## orthorhombic Sc<sub>6</sub>MnGa<sub>5</sub> (001) [Immm], 20.8 Å film
HSE06 results
remark: doubtful: it includes the strain energy of another functional's geometry
surface energy: 1.3 J/m2

## orthorhombic TiWCoPt [Pmmm]
LDA results
density of states within about 0.4 eV of the Fermi level: 0.912 states/eV per atom

## Y5Ru4Ga [P4/mmm], (101) surface, 13.3 Å film
r2SCAN+SOC results
remark: doubtful
density of states within about 0.2 eV of the Fermi level: 0.617 states/eV per atom

## β-Sr2SiO4 [P21/c], In substituting for Si, 1 in 4
DSH results
calculated gap between filled and empty levels: 4.694 eV
net spin moment of the cell: 1 μB
largest spin moment on one atom: 0.592 μB

## zinc-blende InP [F-43m]
evGW0@r2SCAN results
calculated widest gap near the Fermi level: 1.169 eV
calculated gap between filled and empty levels: 1.169 eV
lab value: band gap 1.35 eV (sphalerite, at Γ)

## monoclinic CsZnAs [C2/m], Si-for-As substitution, 1 in 12
AM05 results
remark: doubtful: it includes the strain energy of another functional's geometry
substitution energy: 1.9 eV

## tetragonal La<sub>4</sub>Si<sub>2</sub>Sb [I-42d], Ni-for-Si substitution, 1 in 8
mBEEF results
density of states within about 0.4 eV of the Fermi level: 0.667 states/eV per atom

## monoclinic SrAu<sub>6</sub>Ga<sub>2</sub> [C2/m], neutral Au on the Sr site, 36-atom cell
v2-sregTM results
density of states within about 0.4 eV of the Fermi level: 0.344 states/eV per atom

## orthorhombic SrGa<sub>2</sub>Al (110) [Pnma], 9.1 Å film
HISS results
remark: doubtful: it includes the strain energy of another functional's geometry
surface energy: 0.9 J/m2

## monoclinic MgZn<sub>3</sub>S<sub>2</sub>TeSe [Pm]
r2SCAN results
shear modulus (Hill average): 25.88 GPa
Young's modulus (Hill average): 67.93 GPa
highest zone-centre vibration of the computed cell: 347.1 cm⁻¹
Poisson's ratio (Hill average): 0.312
longitudinal speed of sound in a polycrystal: 4.640 km/s
transverse speed of sound in a polycrystal: 2.424 km/s

## trigonal RbKPb<sub>2</sub>As<sub>2</sub> [P3m1], Sr-for-Rb substitution, 1 in 4
r2SCAN results
lattice constant a: 4.370 Å
lattice constant c: 12.48 Å
mean distance from the doped site to its 3 nearest neighbours: 3.060 Å
change in volume per atom: -0.265 %

## tetragonal LaNi<sub>4</sub>In<sub>6</sub> (001) [I-42m], 4.7 Å film
HISS results
calculated band gap: 0.0 eV

## Sn6GeSi5 [Pm], Sb substituting for Si (site 3 of 5), 1 in 10
r2SCAN results
lattice constant a: 7.440 Å
lattice constant b: 4.340 Å
lattice constant c: 10.46 Å
mean distance from the doped site to its 4 nearest neighbours: 2.731 Å
change in volume per atom: 2.808 %

## monoclinic Ta<sub>2</sub>S<sub>3</sub> (110) [P2<sub>1</sub>/m], 5.7 Å film
r2SCAN+SOC results
ionization energy: 4.6 eV

## orthorhombic Ta<sub>5</sub>V<sub>5</sub>Si<sub>6</sub> [Amm2]
PBEsol results
density of states within about 0.4 eV of the Fermi level: 0.710 states/eV per atom

## Ti2V8GeSi5 [P1], neutral Ti-on-V antisite (site 4 of 4), 32-atom cell
HSE06 results
density of states within about 0.4 eV of the Fermi level: 0.555 states/eV per atom

## monoclinic Ba<sub>2</sub>GeNAs [P2<sub>1</sub>/m]
HSE12 results
calculated smallest direct gap: 0.916 eV

## hexagonal La<sub>3</sub>IrNi<sub>2</sub>Sn<sub>3</sub> [P-62m]
MACE-MPA-0 (machine-learned potential) results
volume: 23 Å³/atom

## orthorhombic Ca<sub>2</sub>Rh<sub>3</sub>CuSb<sub>4</sub> [C222], Cd-for-Ca substitution, 1 in 6
PBEsol results
density of states within about 0.4 eV of the Fermi level: 0.542 states/eV per atom

## orthorhombic ZrSnTe<sub>4</sub> (110) [Imma], 14.0 Å film
r2SCAN results
calculated band gap: 0.0 eV

## trigonal TaMo<sub>3</sub>Se<sub>7</sub>Te [P3m1], neutral Te on the Mo site (site 2 of 3), 36-atom cell
LDA results
density of states within about 0.4 eV of the Fermi level: 0.331 states/eV per atom

## tetragonal SnGe<sub>3</sub> [I-42d]
LDA results
density of states within about 0.4 eV of the Fermi level: 0.055 states/eV per atom

## cubic LaYCu<sub>2</sub> [Fm-3m]
MS-B86bl results
density of states within about 0.2 eV of the Fermi level: 0.726 states/eV per atom
mean Fermi velocity: 4.115 10⁵ m/s

## monoclinic SrHOBr (010) [C2/m], 4.2 Å film
MS1 results
ionization energy: 6.2 eV